TaSi₂ (tantalum disilicide) in P6₂22, isolated [0001] nanowire with a diameter of 0.65 nm, made, wire stoichiometry Ta₅Si₁₀, 15 atoms in the 1D unit cell, temperature 300 K, axial current flow
functional: PBEsol on rescaled r2SCAN geometries
remark: not checked against measurements; partly reconstructed from the ideal cut
ballistic conductance: 2.00 G₀
ballistic conductance per cross-sectional area: 0.472 ×10¹⁵ S/m²
ratio to the bulk's ballistic conductance per area: 1.37
ratio to the bulk's conductivity (at the same constant relaxation time): 0.966

zinc-blende ZnSe in F-43m, Al on Zn's site next to In on Zn's site, charge 0, Cs symmetry, atom: the defect's Al, with 4 Se and 1 In as neighbours
functional: r2SCAN meta-GGA
on-site force constant (stiffest axis, with all other atoms held): 9.37 eV/Å²
on-site force constant (middle axis, with all other atoms held): 8.90 eV/Å²
on-site force constant (softest axis, with all other atoms held): 5.98 eV/Å²

zircon-type ZrSiO₄, H at an interstitial site (Hᵢ), μ_tot(q = +1) = 0 μB, μ_tot(q = 0) = 1 μB
functional: HISS
remark: one charge is never the lowest (negative U); such values missed their lab check
vertical emission energy if radiative (electron capture at charge +1): 0.08 eV
vertical photoionization energy (electron release from charge 0): 2.03 eV
vertical emission energy if radiative (hole capture at charge 0): 5.39 eV
vertical photoionization energy (hole release from charge +1): 7.34 eV

reaction AlH3(N(CH3)3)* → AlH3* + N(CH3)3* on Al-terminated γ-TiAl(110) precovered with 8.8 CH3 per nm², periodic surface cell of 1.37 square nanometres
functional: harmonic transition-state theory on RPBE//rev-vdW-DF2
remark: the surface itself rearranges; counts from the reactant's rearranged layer; the search may have missed a lower arrangement of the layer; may include a further rebuilding of the surface; the layer is metastable; only an estimate, as no saddle converged; may be too fast, as any rise to the separated fragments isn't counted
log10 of the reaction probability per collision from the gas (300 °C, if the layer doesn't block it): -5.2

HCHO* → HCO* + H* on Ru(0001) at a MeCp precoverage of 1.9 nm⁻², periodic surface cell of 1.59 square nanometres
functional: harmonic transition-state theory on rev-vdW-DF2
remark: this method missed its lab check on clean surfaces' barriers
log10 of the forward rate constant in s⁻¹ (200 °C): 11.7
log10 of the forward rate constant in s⁻¹ (300 °C): 11.9
log10 of the forward rate constant in s⁻¹ (400 °C): 12.1

γ-InSe (R3m) doped with Ge on 3.12% of the In sites (5.3×10²⁰ cm⁻³), bulk van der Waals crystal, ordered neutral dopants on the site next to 3 Se and 1 In in the layer's upper half along z, lattice fixed at undoped-host r2SCAN+rVV10 values, 3m site, without spin-orbit coupling
functional: r2SCAN on r2SCAN+rVV10 geometries
remark: not checked against measurements; another form is close in energy, and other methods may prefer it; its carriers are neither clearly free nor bound
magnetic moment per dopant: 0.90 μB
magnetic moment on Ge: 0.13 μB
magnetic moment on Ge's neighbors: 0.32 μB

non-crystalline GeSe, reaction Ge-Ge + H2O → Ge-OH + H-Ge of one molecule with one Ge-Ge bond, at a 2.5 Å bond chosen as representative, where the Ge under attack is bound to 2 Se and 2 Ge and the departing Ge to 2 Se and 2 Ge, the latter's back bonds at 92°, 99° and 144° to the bond
functional: transition-state theory on r2SCAN+rVV10
remark: not checked against measurements; a learned potential made the glass; no tunnelling or back reaction
log10 of the prefactor in s⁻¹ (including the zero-point term, 900 °C): 12.5

a-InGaZnO₄ (cooling rate 3 K/ps), Ga atom (bonded to 5 O; 3.00 Å from the defect) at an O vacancy holding one H (charge -1; as H on metal; the missing O was bonded to 2 Ga and 2 Zn; nearest metals Ga at 1.6 Å, Zn at 1.7 Å, Zn at 2.0 Å, Ga at 2.5 Å and Zn at 3.4 Å)
functional: r2SCAN meta-GGA
remark: such values missed their lab check; a learned potential made the glass; it may ionize in a larger cell; metals trap two of the electrons, and in HSE06 such forms are almost never as stable as charge +1
quadrupole coupling C_Q of ⁷¹Ga: -15.7 MHz
field-gradient asymmetry η: 0.65

SiHCl₃* → SiCl₃* + H* on Br-precovered, Si-terminated tetragonal WSi₂(112) (6.4 Br/nm²), periodic surface cell of 1.24 square nanometres
functional: harmonic transition-state theory on r2SCAN+rVV10//rev-vdW-DF2
remark: the same calculation in rev-vdW-DF2 missed its lab check on clean surfaces' barriers; the layer has a lower arrangement that the search missed; the barrier may be too high, as the path starts above the reactants' lowest state; the surface itself rearranges; the layer rearranges into a higher form than its reference, and a lower one may exist; may be too fast, as any rise to the separated fragments isn't counted
log10 of the reaction probability per collision from the gas (300 °C, if the layer doesn't block it): -15.1

gaseous FeCp(SiH3)(CO)2, name: dicarbonyl(cyclopentadienyl)(silyl)iron
functional: binary-encounter-Bethe (BEB) theory on Hartree-Fock orbitals with an ωB97M-V threshold
remark: not checked against measurements
total electron-impact ionization cross section at 8 eV: 0.00191 Å²
total electron-impact ionization cross section at 10 eV: 0.285 Å²

gas-phase WH(O)Cl₃···AlH₃ adduct formed prior to ligand exchange to WH₂(O)Cl₂ and AlH₂Cl, spin-zero state
functional: ωB97X-D3(BJ)
entropy at 298 K and 1 bar relative to the separated reactants: -155.9 J/(mol K)
W-Al distance (additional bond between the two reactants): 2.78 Å
W-Al Mayer bond order (additional bond between the two reactants): 0.27
O-Al distance (additional bond between the two reactants): 1.83 Å
O-Al Mayer bond order (additional bond between the two reactants): 0.69
total Hirshfeld charge on the first reactant's atoms: -0.10 e

CNH₂* → CNH* + H* on θ-CuAl₂(101) (Al/Cu-terminated)
functional: rev-vdW-DF2
remark: this method missed its lab check
activation barrier from the adsorbed reactant: 0.98 eV

(CH₃)₂NNH₂* → N(CH₃)₂* + NH₂* on NH/Rh(111) (NH precoverage = 7.9 nm⁻²), periodic surface cell of 1.01 square nanometres
functional: harmonic transition-state theory on RPBE//rev-vdW-DF2
remark: the layer rearranges into a higher form than its reference, and a lower one may exist; may be too fast, as any rise to the separated fragments isn't counted
log10 of the forward rate constant in s⁻¹ (200 °C): -14.0
log10 of the forward rate constant in s⁻¹ (300 °C): -9.7
log10 of the forward rate constant in s⁻¹ (400 °C): -6.6
log10 of the reaction probability per collision from the gas (300 °C, if the layer doesn't block it): -27.0

aqueous-phase scission of the silicon–germanium bond in Si(OH)₂F-GeH₃ (a molecular model for SiGe) by the OH⁻ ion, associative attack at 1 molar etchant, with 3 more water molecules included explicitly
functional: PBE0-D3(BJ)/SMD//B3LYP-D4
remark: this method missed its lab check
Gibbs energy of the product complex relative to the separated reactants (25 °C): -103.7 kJ/mol

β-Si₃N₄(0001) terminated with 6.0 NH₂ and 6.0 NH groups per nm², reaction N-WCl4* + NH3 → N-WCl3(NH2)* + HCl (co-reactant's ligand exchange; following N-H* + WCl5 → N-WCl4* + HCl; the grafted W is bonded to one N of the surface; one surface proton has also moved), 1.50 nm² simulation cell
functional: RPBE//r2SCAN+rVV10
remark: r2SCAN+rVV10 missed its lab check on barriers
activation barrier (largest rise from a minimum to a saddle): 1.02 eV

amorphous InGaO_x (In/Ga = 1/5), Ga atom (bonded to 4 O; 3.68 Å from the defect) at an O vacancy holding two H (charge 0; as two H on metals; the missing O was bonded to 3 Ga; nearest metals Ga at 1.9 Å, Ga at 1.9 Å, Ga at 2.1 Å, Ga at 3.1 Å and Ga at 3.6 Å)
functional: r2SCAN meta-GGA
remark: such values missed their lab check; a learned potential made the glass
quadrupole coupling C_Q of ⁷¹Ga: 28.3 MHz
field-gradient asymmetry η: 0.87